Q: What does PBEsol give for the W_Sc defect (14-fold site) in rhombohedral Sc4PtCu2Ga (space group R-3m) (1 out of 16)?
A: The substitution energy is 2.60 eV.

Q: What does N12 give for the Sb_Sn defect in monoclinic CaSnP2O8 (space group C2/m) (1 out of 4)?
A: The net spin moment of the cell is 1.002 μB and the largest spin moment on one atom is 0.254 μB.

Q: What does r²SCAN give for the (001) surface of monoclinic Fe2Pt2PdNi2 (space group C2/m) (slab thickness = 11.7 Å)?
A: The surface energy is 2.11 J/m2.

Task: estimate the r2SCAN+rVV10 result for the Pb_In defect (site 1 of 4) in monoclinic In4Al3As6Sb (space group Cm) (1 out of 12).
Answer: calculated gap between filled and empty levels 0.000 eV

Q: What does r2SCAN+SOC give for the (0001) surface of trigonal Pd2SnSe3 (space group P-3m1) (slab thickness = 10.0 Å)?
A: The work function is 4.78 eV.

Task: estimate the PBEsol result for the (10-10) surface of Y3NiIn5 (space group P-62m) (6.4 Å film).
Answer: work function 3.74 eV

Task: estimate the HISS result for the (110) surface of Hf2NbGa (space group P4/mmm) (4.9 Å film) (remark: doubtful: it includes the strain energy of another functional's geometry).
Answer: surface energy 2.06 J/m2

Q: What does TM give for the (100) surface of SrRhCoAs2 (space group I-4m2) (3.9 Å film)?
A: The net moment is 0.24 μB/atom.

Task: estimate the PBEsol result for the Mg_Ti defect (site 2 of 4) in monoclinic Ti5NbC3 (space group C2/m) (1 out of 20).
Answer: substitution energy 2.16 eV

Q: What does HSE06 give for the Hg_Ga defect (5-fold site) in orthorhombic SrAu2Ga2 (space group Cmme) (1 out of 12)?
A: The substitution energy is 0.48 eV.

Q: What does mBEEF give for the (100) surface of Pd3In (space group Pmmn) (9.2 Å film) (remark: doubtful: it includes the strain energy of another functional's geometry)?
A: The surface energy is 1.09 J/m2.

Q: What does rev-vdW-DF2 give for a neutral S-on-Pt antisite in PtSTe (space group P21/m) (24-atom cell)?
A: The density of states within about 0.4 eV of the Fermi level is 0.304 states/eV per atom.

Task: estimate the HSE06 result for the neutral H_i defect in rhombohedral CaZrN2 (space group R-3m) (supercell size: 28 atoms).
Answer: calculated widest gap near the Fermi level 1.371 eV and calculated gap between filled and empty levels 0.000 eV

Q: What does r²SCAN give for CoCuO3 (space group R-3)?
A: The density of states within about 0.2 eV of the Fermi level is 0.848 states/eV per atom, the shear modulus (Hill average) is 52.53 GPa, the Young's modulus (Hill average) is 146.4 GPa, the elastic constant C11 is 372.2 GPa, the elastic constant C12 is 193.5 GPa and the elastic constant C13 is 162.3 GPa.

Task: estimate the PBEsol result for the Cu_Pt defect in tetragonal PtPd6Au (space group P4/mmm) (1 out of 4).
Answer: density of states within about 0.4 eV of the Fermi level 1.479 states/eV per atom

Q: What does r²SCAN give for orthorhombic LaScCo2GeSi (space group Imm2)?
A: The mean distance from Sc to its 8 nearest neighbours is 2.767 Å.

Q: What does r²SCAN give for the Se_P defect in hexagonal HfZrAsP (space group P6_3mc) (1 out of 8)?
A: The density of states within about 0.4 eV of the Fermi level is 0.280 states/eV per atom.

Q: What does r²SCAN give for the (010) surface of orthorhombic Ca2CdAsBi (space group Cmc2_1) (slab thickness = 8.1 Å)?
A: The calculated smallest direct gap is 0.901 eV.

Q: What does r2SCAN+D3(BJ) give for a sheet of orthorhombic Hf3TiBi4 (space group Pmmn) (2-layer stack) (remark: doubtful)?
A: The density of states within about 0.2 eV of the Fermi level is 0.549 states/eV per atom.

Task: estimate the r²SCAN result for ZrPt5Zn4 (space group P4/mmm).
Answer: density of states within about 0.2 eV of the Fermi level 0.343 states/eV per atom

Q: What does PBEsol give for the (010) surface of orthorhombic Cr2O3 (space group Immm) (slab thickness = 5.8 Å) (remark: not the ground state)?
A: The work function is 4.16 eV.
Measurements on Cr2O3 (corundum, R-3c) find a work function of 5.8 eV.

Q: What does PBEsol give for a (110) film of Ti2NbCo (~8 Å thick, indexed on the ordered crystal's axes, outermost Co replaced by Fe)?
A: The work function is 4.19 eV.

Task: estimate the optB88-vdW result for NbV2W9 (space group Immm).
Answer: density of states within about 0.4 eV of the Fermi level 0.464 states/eV per atom

Task: estimate the WC result for a (110) film of MgIrZn (with a thickness of about 9 Å).
Answer: work function 4.47 eV

Task: estimate the r²SCAN result for the Pd_Ni defect in tetragonal Hf3Fe2Ni (space group P4/mmm) (1 out of 4).
Answer: density of states within about 0.4 eV of the Fermi level 0.690 states/eV per atom

Q: What does r²SCAN give for the neutral Ti_Al defect in orthorhombic TiCoAl (space group Cmcm) (supercell size: 36 atoms)?
A: The density of states within about 0.4 eV of the Fermi level is 0.761 states/eV per atom.

Task: estimate the r²SCAN result for the Fe_Co defect in hexagonal CoPt3 (space group P-6m2) (1 out of 9).
Answer: density of states within about 0.4 eV of the Fermi level 0.802 states/eV per atom, spin polarisation near the Fermi level -29.49 %, net spin moment of the cell 28.99 μB and largest spin moment on one atom 3.462 μB

Q: What does HSE06 give for the (100) surface of tetragonal Zn2SiO4 (space group I-42m) (slab thickness = 4.7 Å)?
A: The ionization energy is 8.78 eV.

Q: What does r²SCAN give for the (100) surface of tetragonal Co2PdNi (space group I-4m2) (slab thickness = 5.4 Å)?
A: The mean distance to the nearest neighbour is 2.488 Å, the distance between the film's outermost nuclei is 3.871 Å and the shortest distance between two atoms is 2.458 Å.

Q: What does r²SCAN give for La substituting for Ti (14-fold site) in Ti2Ni (space group Fd-3m) (1 in 16)?
A: The lattice constant a is 11.36 Å, the mean distance from the doped site to its 14 nearest neighbours is 3.021 Å and the change in volume per atom is 3.207 %.

Task: estimate the PBEsol result for a (001) film of CaGaAl2 (~11 Å thick, indexed on the ordered crystal's axes, outermost Al replaced by Sn) (remark: doubtful).
Answer: density of states within about 0.2 eV of the Fermi level 0.387 states/eV per atom

Q: What does PBEsol give for orthorhombic YNi4Ge (space group Cmmm)?
A: The volume is 13.5 Å³/atom.